According to PBE0-D3(BJ)//ωB97X-D3(BJ), gaseous Mg(EtCp)(OH) (name: (ethylcyclopentadienyl)(hydroxo)magnesium) (remark: not checked against measurements; the ion is at best metastable) has an adiabatic electron affinity of 0.16 eV and an anion vertical detachment energy of 0.76 eV.
According to B2GP-PLYP-D3(BJ)//ωB97X-D3(BJ), gaseous MoH2Cl4 (name: tetrachlorodihydridomolybdenum) (remark: not checked against measurements; the neutral has a lower form; this method's vertical and adiabatic electronic energies are in an impossible order, so at least one is poor) has an adiabatic electron affinity (the anion is rearranged) of 3.79 eV.